Calculated properties

An O atom (bonded to 3 In and 1 Ga; 3.11 Å from the defect) at interstitial H (charge -1; as a hydroxyl; nearest metals Ga at 2.4 Å, In at 2.5 Å, Zn at 2.5 Å, In at 2.8 Å and In at 2.8 Å) in a-InGaZnO$_{4}$ model prepared by cooling at 270 K/ps was studied in LAK on r²SCAN geometries (remark: such values missed their lab check; a learned potential made the glass; metals trap two of the electrons, and in HSE06 such forms are almost never as stable as charge +1; includes a lasting rearrangement of the glass), where its C_Q (e²qQ/h) of ¹⁷O equals -2.23 MHz.
Within r²SCAN with semicore states, an O atom (bonded to 1 In, 2 Ga and 1 Zn at 1.85 to 2.62 Å) in amorphous indium gallium zinc oxide with an atomic ratio of In:Ga:Zn = 2:2:1 (non-defective cell, melt-quench realization 6) (remark: such values missed their lab check; a learned potential made the glass) is found to have a C_Q (e²qQ/h) of ¹⁷O of -4.08 MHz.
An O atom (bonded to 1 Ga and 2 Zn; 3.82 Å from the defect) at interstitial H (charge +1; as a hydroxyl; nearest metals Zn at 2.2 Å, Ga at 2.5 Å, Ga at 2.8 Å, Zn at 2.8 Å and In at 3.0 Å) in amorphous indium gallium zinc oxide with an atomic ratio of In:Ga:Zn = 3:1:2 was studied in r2SCAN (remark: such values missed their lab check; a learned potential made the glass), where its C_Q (e²qQ/h) of ¹⁷O equals 2.06 MHz and its asymmetry η$_{Q}$ of the quadrupole coupling tensor equals 0.88.
Within HSE06 on r²SCAN geometries, an O atom (bonded to 3 Ga; 2.38 Å from the defect) at an O vacancy holding two H (charge 0; as two H on metals; the missing O was bonded to 3 Ga; nearest metals Ga at 1.8 Å, Ga at 1.8 Å, Ga at 2.5 Å, Ga at 3.1 Å and Ga at 3.5 Å) in non-crystalline Ga$_{2}$O$_{3}$ (remark: such values missed their lab check; a learned potential made the glass) is found to have a C_Q (e²qQ/h) of ¹⁷O of 7.04 MHz.